Crystal, Case, Functional, Remark, Result
"TiO2(001) (anatase, hydroxylated, terminal OH at 4.7 nm⁻²)", "surface Ti atom (bonded to 5 O, and to O of the adsorbate; 1.5 Å below the adsorbate-free surface's top heavy atom) beside the adsorbed product of the step O-TiBr3* + H2O → O-TiBr2(OH)* + HBr (earlier: TiBr4 binds at O-H and loses Br as HBr), adsorbed at a surface density of 0.78 × 10¹⁴ per cm²", r²SCAN+rVV10, the real surface's full reconstruction is left out; the product may have lower forms, shortest bond length Ti-O 1.82 Å; longest bond length Ti-O 2.09 Å; bond length Ti-O (to the adsorbate) 1.96 Å
monoclinic HfO2(-111) hydroxylated to 2.3 bridged and 2.3 terminal OH groups/nm², "Ti atom (in C6H15O3Ti; bonded to 3 O, and to 2 O of the surface) of the adsorbed product of the step O-Ti(OiPr)3* + H2O → O-Ti(OH)(OiPr)2* + iPrOH (earlier: Ti(OiPr)4 binds at O-H and loses OiPr as iPrOH), adsorbed at a surface density of 0.76 × 10¹⁴ per cm²", r²SCAN+rVV10, the product may have lower forms, shortest bond length Ti-O 1.80 Å; longest bond length Ti-O 1.98 Å; shortest bond length Ti-O (to the surface) 1.77 Å; longest bond length Ti-O (to the surface) 2.05 Å; height above the adsorbate-free surface's top heavy atom 0.6 Å